{"compound": "Sn_Zn-H complex near the a-Al₂O₃/a-InGaZn₄O₇ interface", "system": "6.8 Å into the a-InGaZn₄O₇ from interface 1", "method": "HSE", "remark": "one site in one model; not checked against measurements", "binding energy (positive if bound) relative to interstitial H 6.9 Å into the amorphous InGaZn4O7 (Fermi level at the VBM of amorphous InGaZn4O7) [eV]": -0.66, "binding energy (positive if bound) relative to interstitial H 6.9 Å into the amorphous InGaZn4O7 (Fermi level at mid-gap of amorphous InGaZn4O7) [eV]": -0.66, "binding energy (positive if bound) relative to interstitial H 6.9 Å into the amorphous InGaZn4O7 (Fermi level at the CBM of amorphous InGaZn4O7) [eV]": -0.50}